Computed values

compound & symmetry & theory & result \\
\hline
HfTi2S6 & C2/m & r2SCAN+D4 & magnetic moment per atom 0.00 μ_B/atom \\
TlCrS2 & R3m & HSE06+D3 & theoretical electronic band gap 0.31 eV \\
KYGe4 & P-3m1 & r²SCAN & volume per atom 24.7 Å3/atom \\
MgSeS & P213 & HSE & theoretical electronic band gap 3.01 eV \\
PO2 & Cc & HSE & theoretical electronic band gap 6.62 eV \\
lithium aluminum diselenide (LiAlSe2) & I-42d & r²SCAN & magnetic moment per atom 0.00 μ_B/atom \\
RaThN2 & P63/mmc & r²SCAN & ΔHf -1.28 eV/atom \\
Tl2BaSe2 & R-3m & r2SCAN+rVV10 & electron density-of-states effective mass 1.76 m_e; lightest principal electron mass 0.39 m_e; maximum directional electron effective mass 0.83 m_e; vertical energy gap from the conduction band edge to the next band up 0.80 eV; valence-band DOS effective mass 0.38 m_e; minimum eigenvalue of the hole effective-mass tensor 0.39 m_e \\
beta-dimagnesium diphosphate & - & r²SCAN & electronic part of the relative permittivity (εel) 2.64 \\
Cs2SCl5 & P4/mmm & r2SCAN+rVV10 with independent particles and HSE06's gap & high-frequency dielectric constant ε∞ in the independent-particle approximation 4.75; difference in optical absorption threshold between polarizations 1.23 eV; theoretical maximum solar cell efficiency for a film 500 nm thick 19.9 % \\
Chevrel-phase AgMo6Se8 & - & r2SCAN+rVV10 & magnetic moment per atom 0.00 μ_B/atom \\
HfSnO3 & R-3 & r2SCAN+rVV10 & volumetric mass density 6.74 g cm⁻³; cohesive energy per atom 6.50 eV/atom \\